Sc2Zr3Sn3 (P63/mcm)
functional: r²SCAN
atomic volume: 23 A^3/atom

CsRbAu₂ (P6̄2m)
functional: GGA-PBE
atomic volume: 46 A^3/atom

BaVRuH₆ (Fdd2)
functional: r²SCAN
atomic volume: 12 A^3/atom

Li₂ZnO₂ (I4₁/acd)
functional: r²SCAN
atomic volume: 9 A^3/atom

YbBrF (P4/nmm)
functional: r²SCAN+rVV10
atomic volume: 19 A^3/atom

Cs₂PdP₂ (Cmcm)
functional: r²SCAN
atomic volume: 32 A^3/atom

NaZnN (Pmn2₁)
functional: r²SCAN
atomic volume: 14 A^3/atom

Hf2GeO6 (P-1)
functional: GGA-PBE
atomic volume: 11 A^3/atom